Simulation summary

Co2 Hf2 Zn1 in Immm, no. 71 / r2SCAN meta-GGA / nearest neighbours (Co–Co) 2.22 Å / nearest neighbours (Co–Zn) 2.50 Å / nearest neighbours (Hf–Co) 2.60 Å